First-principles data

| Formula | Symmetry | Theory | Formation energy per atom [eV atom⁻¹] |
|---|---|---|---|
| NbMo₂Mn₆Si₃ | #12 | SevenNet-l3i5 (machine-learned potential) | -0.3 |